DFT results

Crystal & Space group & Method & Volume [Å³ per atom] \\
\hline
Ca4TaNbN6 & C2 & PBEsol & 15.1 \\